Task: estimate the r²SCAN result for trigonal Al2MoO6 in P-31m.
Answer: theoretical band-gap energy 1.93 eV

Task: estimate the GW (G0W0@LDA) result for hexagonal WS2 in P63/mmc (biaxially strained by -1% in the (0001) plane).
Answer: theoretical band-gap energy 1.27 eV
Experimentally, unstrained WS2 (2H, P63/mmc) has a band gap of 1.35 eV (bulk).